Crystal & Space group & Functional & Result \\
\hline
Co$_{3}$NiSi$_{8}$ & Pmmm & GGA-PBEsol & formation energy per atom -0.58 eV per atom \\
MgZnSSe & P3m1 & GGA-PBE & density 3.569 g/cm³; ⟨d$_{NN}$⟩ 2.445 Å; cell parameter a 4.035 Å; c 19.87 Å; ⟨d⟩ from the Mg site to its 4 NNs 2.508 Å \\